[WC] CoPtSi in P63/mmc: electronic density of states near the Fermi level (within about 0.2 eV) = 0.565 states/eV per atom